Calculated properties

| crystal | space group | case | method | remark | result |
|---|---|---|---|---|---|
| clean (0001) face of Al₂O₃ in the alpha phase | - | W atom (in F4W; bonded to 4 F, and to 3 O of the surface) of the adsorbed product of the step WF5* → WF4* + F* (earlier: WF6 dissociates at its bond to F), at a coverage of 0.73/nm² | HSE06 ΔSCF on r2SCAN+rVV10 geometries | not checked against measurements; the product may have lower forms; less sure, as electrons probably drifted into a level that the hole pulls down; less sure for a transition metal in a compound | W 4f7/2 binding energy shift relative to W bonded to 6 F in gas-phase WF₆ -3.82 eV |
| diamond(111), with one H on each top C atom, after replacing 9.1 H per nm² by Cl | - | 0.88 nm² cell | RPBE//r2SCAN+rVV10 | r2SCAN+rVV10 missed its lab check on level shifts | vacuum level offset between the modified and unmodified surfaces (modified minus unmodified), referenced to the bulk-like region of the slab 2.18 eV |
| Si₀.₅Ge₀.₅(100) surface with OH bound to the Si atom and H to the Ge atom of each dimer, on alternating sides of the row | - | Mo atom (in F6Mo; bonded to 6 F, and to Ge of the surface) of reacted MoF6 (split into F5Mo (on Ge) and F (on Si)), at a coverage of 0.82/nm² | r2SCAN ΔSCF on r2SCAN+rVV10 geometries | its lab check passed, but had no case like this; one random arrangement of the alloy; its calibration, in a metal, may not carry over; other products may be lower; less sure, as electrons probably drifted into a level that the hole pulls down; functionals disagree widely; less sure for a transition metal in a compound | Mo 3d5/2 core-level binding energy (CLBE, from the surface's pre-adsorption vacuum level, aligned to one measured peak) 236.06 eV |
| CuAu-I ordered InGaAs₂ | P-4m2, no. 115 | interstitial H atom next to Sn incorporated on the In sublattice, alternating In and Ga (001) planes (real alloy largely random), charge state 0 | r2SCAN meta-GGA | such values missed their lab check; one k-point can split like atoms by about 0.3 eV | initial-state As 3d core-level binding-energy shift relative to the perfect crystal (single atom 2.7 Å from the defect center, lower value of the 2 inequivalent sites at that distance) 0.07 eV; As 3d BE(defective) − BE(pristine), initial state only, 2-atom mean for the higher-valued of 2 kinds of site at 2.7 Å from the defect centre 0.17 eV; initial-state As 3d BE shift vs. pristine bulk (one atom, 3.6 Å from defect center) 0.01 eV; initial-state As 3d core-level binding-energy shift relative to the perfect crystal, averaged over 2 atoms 3.7 Å from the defect center -0.02 eV; initial-state As 3d BE shift vs. pristine bulk (one atom, 3.8 Å from defect center) -0.03 eV; initial-state As 3d BE shift vs. pristine bulk (one atom, 5.5 Å from defect center) -0.05 eV |